| compound | system | functional | remark | lowest defect formation energy over all sites, charge state +1 [eV] | defect formation energy at the lowest-energy site (q = -1, only the hydride counted for q = -1) [eV] | defect formation energy at the lowest-energy site (q = -1, OH beside two trapped electrons) [eV] |
|---|---|---|---|---|---|---|
| H interstitial in amorphous InGaZnO4 (cooling rate 3 K/ps) | 168-atom sample no. 2, Fermi level at the conduction band minimum, against ½H2 | HSE06 hybrid DFT | a learned potential made the glass; not checked against measurements | -0.97 | 0.92 | 0.49 |